Simulation summary

3C-SiC (F-43m) with Zn on 1.56% of the Si sites (7.6×10²⁰ cm⁻³), periodic array of neutral dopants, at the undoped r2SCAN lattice, no spin-orbit coupling by TASK on r2SCAN geometries (remark: not checked against measurements) -> shift of the conduction band edge on doping (aligned at the host's cores) 0.079 eV, spectral weight kept by the conduction band edge 98 %, share of the conduction band edge on Zn 1.2 %, spin splitting of the conduction band edge (minority minus majority) 0.005 eV